Task: estimate the HISS result for the (100) CdRb₂F₂Cl₂ surface [I4/mmm] (t_film = 9.1 Å).
Answer: calculated minimum direct energy gap 6.021 eV

Q: What does GGA-PBEsol give for the (100) Al₆AsSb₅ surface [C2] (t_film = 12.9 Å)?
A: The calculated minimum direct energy gap is 0.633 eV.

Measurements on bulk OsP4 (h, triclinic, P-1) find a band gap of 0.6 eV (powder, 450 to 500 K, thermal gap, twice the resistivity activation energy, resistivity vs temperature).
Q: What does HSE06 give for the (001) beta-OsP₄ surface (t_film = 11.7 Å)?
A: The calculated minimum direct energy gap is 1.056 eV.

Q: What does HISS give for GaAl2As3 [Pmn21]?
A: The calculated minimum direct energy gap is 2.283 eV and the directionally averaged hole effective mass (harmonic mean) is 0.229 m_0.

Q: What does HSE06 give for the (110) Na₃BrI₂ surface [I4/mmm] (t_film = 12.6 Å)?
A: The calculated minimum direct energy gap is 4.850 eV.

Q: What does LDA give for the (11-20) surface of SrAuP [P63/mmc] (8.6 Å film)?
A: The calculated minimum direct energy gap is 0.390 eV.

Q: What does HSE06 give for Ti₂Se₃ [R-3c] (remark: doubtful)?
A: The calculated minimum direct energy gap is 0.652 eV.

Task: estimate the HSE12s result for the (001) HgCdTe₂ surface [Pnma] (t_film = 18.0 Å).
Answer: calculated minimum direct energy gap 1.522 eV

Task: estimate the HSE06+D3(BJ) result for a sheet of BSe [R-3m] (1 layer).
Answer: calculated minimum direct energy gap 4.348 eV

Q: What does HSE06 give for the (11-20) AlHgSCl surface [P3m1] (t_film = 3.6 Å)?
A: The calculated minimum direct energy gap is 3.273 eV.

Task: estimate the HSE03 result for the (10-10) AgRbF₂ surface [R-3m] (t_film = 5.9 Å).
Answer: calculated minimum direct energy gap 3.305 eV

Q: What does HSE06 give for Al2MoO6 [P42/mnm]?
A: The calculated minimum direct energy gap is 2.324 eV.

Q: What does HSEsol give for the (010) Pb₅S₂Se₃ surface [Immm] (t_film = 12.1 Å)?
A: The calculated minimum direct energy gap is 1.617 eV.

In the lab, bulk WMgO4 (wolframite, P2/c) shows a band gap of 4.06 eV (direct, optical absorption).
Task: estimate the r2SCAN+rVV10 result for a nanosheet of WMgO₄ [C2/c] (2 layers thick).
Answer: calculated minimum direct energy gap 4.424 eV

Task: estimate the HSE06 result for the (010) AlInBSb₃ surface [Imm2] (t_film = 4.2 Å).
Answer: calculated minimum direct energy gap 1.108 eV

Q: What does HSE03 give for the (100) Zn₂MgSe₃ surface [I-4m2] (t_film = 8.1 Å)?
A: The calculated minimum direct energy gap is 2.934 eV.